First-principles data

When Cu₂Rh₂Fe [R-3m] is calculated with r2SCAN, the number of 3d electrons per iron atom in filled states is 6.5, the normalized first moment of the occupied Fe 3d projected density of states about E_F is -3.51 eV, the number of 4d electrons per rhodium atom in filled states is 8.4, the normalized first moment of the occupied Rh 4d projected density of states about E_F is -2.70 eV, the number of 3d electrons per copper atom in filled states is 9.7 and the normalized first moment of the occupied Cu 3d projected density of states about E_F is -2.77 eV.
When GaAu₄Sb [P-1] is calculated with r2SCAN, the number of 5d electrons per gold atom in filled states is 9.7, the normalized first moment of the occupied Au 5d projected density of states about E_F is -4.68 eV, the number of 4s electrons per gallium atom in filled states is 1.5, the normalized first moment of the occupied Ga 4s projected density of states about E_F is -6.35 eV, the number of 4p electrons per gallium atom in filled states is 2.2 and the normalized first moment of the occupied Ga 4p projected density of states about E_F is -4.13 eV.
We ran r2SCAN+rVV10 on MnGdRbSe₃ [Cmcm] and found that its number of 4p electrons per rubidium atom in filled states is 6.0, its centroid of the occupied Rb 4p PDOS (E_VBM = 0) is -10.52 eV, its number of 5d electrons per gadolinium atom in filled states is 1.9, its number of 4f electrons per gadolinium atom in filled states is 7.1, its centroid of the occupied Gd 4f PDOS (E_VBM = 0) is -4.53 eV and its number of 3d electrons per manganese atom in filled states is 5.4.
When ScCoAl [Pnma] is calculated with r2SCAN, the number of 3d electrons per scandium atom in filled states is 1.9, the normalized first moment of the occupied Sc 3d projected density of states about E_F is -1.77 eV, the number of 3d electrons per cobalt atom in filled states is 8.0, the normalized first moment of the occupied Co 3d projected density of states about E_F is -1.85 eV, the number of 3p electrons per aluminum atom in filled states is 2.5 and the normalized first moment of the occupied Al 3p projected density of states about E_F is -2.54 eV.
When Zn₃ZrSc₂ [P4/mmm] is calculated with r2SCAN, the number of 3d electrons per scandium atom in filled states is 2.1, the normalized first moment of the occupied Sc 3d projected density of states about E_F is -1.57 eV, the number of 4d electrons per zirconium atom in filled states is 3.6, the normalized first moment of the occupied Zr 4d projected density of states about E_F is -1.63 eV, the number of 3d electrons per zinc atom in filled states is 9.9 and the normalized first moment of the occupied Zn 3d projected density of states about E_F is -7.23 eV.
When HfAc₂P₂N₆ [R-3m] is calculated with r2SCAN, the number of 6d electrons per actinium atom in filled states is 1.2, the centroid of the occupied Ac 6d PDOS (E_VBM = 0) is -3.19 eV, the number of 5f electrons per actinium atom in filled states is 0.4, the centroid of the occupied Ac 5f PDOS (E_VBM = 0) is -2.88 eV, the number of 5d electrons per hafnium atom in filled states is 2.0 and the centroid of the occupied Hf 5d PDOS (E_VBM = 0) is -4.38 eV.
We ran r2SCAN on LiNi6Si6 [P6/mmm] and found that its number of 3d electrons per nickel atom in filled states is 8.9, its normalized first moment of the occupied Ni 3d projected density of states about E_F is -2.85 eV, its number of 3p electrons per silicon atom in filled states is 3.0 and its normalized first moment of the occupied Si 3p projected density of states about E_F is -4.75 eV.
When Tc₂ZnSr₃O₉ [P-3m1] is calculated with r2SCAN, the number of 3d electrons per zinc atom in filled states is 9.9, the centroid of the occupied Zn 3d PDOS (E_VBM = 0) is -5.58 eV, the number of 4d electrons per technetium atom in filled states is 4.6, the centroid of the occupied Tc 4d PDOS (E_VBM = 0) is -4.74 eV, the number of 2p electrons per oxygen atom in filled states is 5.1 and the centroid of the occupied O 2p PDOS (E_VBM = 0) is -3.97 eV.
We ran r2SCAN on K2PdH4 [I4/mmm] and found that its number of 3p electrons per potassium atom in filled states is 6.0, its centroid of the occupied K 3p PDOS (E_VBM = 0) is -12.60 eV, its number of 4d electrons per palladium atom in filled states is 9.3, its centroid of the occupied Pd 4d PDOS (E_VBM = 0) is -1.16 eV, its number of 1s electrons per hydrogen atom in filled states is 1.3 and its centroid of the occupied H 1s PDOS (E_VBM = 0) is -1.73 eV.
We ran r2SCAN on Sr2GdIrO6 [P21/c] and found that its number of 5d electrons per gadolinium atom in filled states is 1.4, its normalized first moment of the occupied Gd 5d projected density of states about E_F is -4.04 eV, its number of 4f electrons per gadolinium atom in filled states is 7.1, its normalized first moment of the occupied Gd 4f projected density of states about E_F is -3.40 eV, its number of 5d electrons per iridium atom in filled states is 6.3 and its normalized first moment of the occupied Ir 5d projected density of states about E_F is -4.67 eV.
We ran r2SCAN on ZnCoSc₂ [Cmcm] and found that its number of 3d electrons per scandium atom in filled states is 2.1, its normalized first moment of the occupied Sc 3d projected density of states about E_F is -1.59 eV, its number of 3d electrons per cobalt atom in filled states is 7.8, its normalized first moment of the occupied Co 3d projected density of states about E_F is -1.95 eV, its number of 3d electrons per zinc atom in filled states is 9.9 and its normalized first moment of the occupied Zn 3d projected density of states about E_F is -7.23 eV.
When CuMg₂Ge [P2₁/m] is calculated with r2SCAN, the number of 3d electrons per copper atom in filled states is 9.8, the normalized first moment of the occupied Cu 3d projected density of states about E_F is -3.48 eV, the number of 4s electrons per germanium atom in filled states is 1.7, the normalized first moment of the occupied Ge 4s projected density of states about E_F is -8.80 eV, the number of 4p electrons per germanium atom in filled states is 4.1 and the normalized first moment of the occupied Ge 4p projected density of states about E_F is -3.10 eV.
When CdLiPO₄ [Pna2₁] is calculated with r2SCAN, the number of 4d electrons per cadmium atom in filled states is 9.9, the centroid of the occupied Cd 4d PDOS (E_VBM = 0) is -5.89 eV, the number of 3p electrons per phosphorus atom in filled states is 1.1, the centroid of the occupied P 3p PDOS (E_VBM = 0) is -4.80 eV, the number of 2p electrons per oxygen atom in filled states is 5.1 and the centroid of the occupied O 2p PDOS (E_VBM = 0) is -2.64 eV.
When Zn₃CuPd₆ [P2₁/m] is calculated with r2SCAN, the number of 4d electrons per palladium atom in filled states is 9.5, the normalized first moment of the occupied Pd 4d projected density of states about E_F is -2.79 eV, the number of 3d electrons per copper atom in filled states is 9.8, the normalized first moment of the occupied Cu 3d projected density of states about E_F is -2.02 eV, the number of 3d electrons per zinc atom in filled states is 10 and the normalized first moment of the occupied Zn 3d projected density of states about E_F is -7.21 eV.
When GaIr₂Ca₈ [C2/m] is calculated with r2SCAN, the number of 5d electrons per iridium atom in filled states is 8.9, the normalized first moment of the occupied Ir 5d projected density of states about E_F is -1.98 eV, the number of 4s electrons per gallium atom in filled states is 1.7, the normalized first moment of the occupied Ga 4s projected density of states about E_F is -5.66 eV, the number of 4p electrons per gallium atom in filled states is 3.4 and the normalized first moment of the occupied Ga 4p projected density of states about E_F is -1.12 eV.
We ran r2SCAN on ErAu2In [Fm-3m] and found that its number of 5d electrons per erbium atom in filled states is 2.3, its normalized first moment of the occupied Er 5d projected density of states about E_F is -3.10 eV, its number of 5d electrons per gold atom in filled states is 9.6, its normalized first moment of the occupied Au 5d projected density of states about E_F is -4.95 eV, its number of 5s electrons per indium atom in filled states is 1.2 and its normalized first moment of the occupied In 5s projected density of states about E_F is -6.05 eV.